First-principles data

scalar-relativistic r2SCAN predicts that the isolated neutral Mn–Br diatomic system (lowest-lying state found, classical elastic scattering, repulsive part of the interaction, Mn initially at rest, vs. Br lab kinetic energy) (remark: not checked against measurements) has a −(1/N)(dE/dx)_n at E = 245 eV of 456 eV Å², a −(1/N)(dE/dx)_n at E = 736 eV of 846 eV Å², a −(1/N)(dE/dx)_n at E = 2454 eV of 1490 eV Å² and a −(1/N)(dE/dx)_n at E = 7363 eV of 2220 eV Å².
scalar-relativistic r2SCAN gives an isolated pair of neutral Kr and Rh atoms (lowest electronic state found, classical scattering by the repulsive part of the potential, Kr striking Rh at rest, by laboratory energy) (remark: not checked against measurements) a −(1/N)(dE/dx)_n at E = 181 eV of 415 eV Å², a −(1/N)(dE/dx)_n at E = 544 eV of 806 eV Å², a −(1/N)(dE/dx)_n at E = 1814 eV of 1500 eV Å² and a −(1/N)(dE/dx)_n at E = 5443 eV of 2340 eV Å².
scalar-relativistic r2SCAN gives the isolated neutral W–Hg diatomic system (lowest-lying state found, classical elastic scattering, repulsive part of the interaction, Hg initially at rest, vs. W lab kinetic energy) (remark: not checked against measurements) a −(1/N)(dE/dx)_n at E = 192 eV of 551 eV Å², a −(1/N)(dE/dx)_n at E = 575 eV of 1080 eV Å², a −(1/N)(dE/dx)_n at E = 1916 eV of 2150 eV Å² and a −(1/N)(dE/dx)_n at E = 5749 eV of 3790 eV Å².
scalar-relativistic r2SCAN gives the isolated neutral Be–Cd diatomic system (lowest-lying state found, classical elastic scattering, repulsive part of the interaction, Be initially at rest, vs. Cd lab kinetic energy) (remark: not checked against measurements) a −(1/N)(dE/dx)_n at E = 1347 eV of 438 eV Å², a −(1/N)(dE/dx)_n at E = 4042 eV of 723 eV Å², a −(1/N)(dE/dx)_n at E = 13474 eV of 1050 eV Å² and a −(1/N)(dE/dx)_n at E = 40421 eV of 1320 eV Å².